DFT (PBEsol) run on tetragonal TiHfSr₂O₆ in P4/mmm, -1.6% biaxial strain in the (001) plane finished: average in-plane stress (tensile positive) = -7.147 GPa
DFT (PBEsol) run on trigonal SnInAg₂ in P3m1, -0.8% biaxial strain in the (0001) plane finished: average in-plane stress (tensile positive) = -1.054 GPa
DFT (PBEsol) run on MgNiCr4O8 in F-43m, +3.6% biaxial strain in the (111) plane, other dimensions held finished: average in-plane stress (tensile positive) = 13.02 GPa
WC run on zincblende zinc monoselenide in F4̄3m, -1% biaxial strain in the (111) plane (remark: doubtful) finished: average in-plane stress (tensile positive) = -1.433 GPa
DFT (PBEsol) run on GeSi5N8 in Pm, +1.6% biaxial strain in the (001) plane finished: average in-plane stress (tensile positive) = 6.801 GPa
DFT (PBE) run on high quartz (silicon(IV) oxide), -1.5% biaxial strain in the (10-10) plane finished: average in-plane stress (tensile positive) = -3.156 GPa
DFT (PBE) run on LiNiO2 in P4/mmm, -0.75% biaxial strain in the (110) plane (remark: doubtful) finished: average in-plane stress (tensile positive) = -2.672 GPa
DFT (PBEsol) run on ScCu2InO4 in P-3m1, +3% biaxial strain in the (0001) plane, other dimensions held (remark: doubtful) finished: average in-plane stress (tensile positive) = 7.195 GPa
DFT (PBEsol) run on cuprite red copper oxide, +2.4% biaxial strain in the (001) plane (remark: doubtful) finished: average in-plane stress (tensile positive) = 1.197 GPa
DFT (PBE) run on ReMn5Pt2 in P4/mmm, +1.5% biaxial strain in the (001) plane (remark: doubtful) finished: average in-plane stress (tensile positive) = 4.130 GPa
DFT (PBEsol) run on rhombohedral TaCu₃Te₃Se in R3m, -1.2% biaxial strain in the (10-10) plane (remark: doubtful) finished: average in-plane stress (tensile positive) = -0.990 GPa
DFT (PBE) run on stannite copper zinc tin sulphide, +1.6% biaxial strain in the (100) plane (remark: doubtful) finished: average in-plane stress (tensile positive) = 1.144 GPa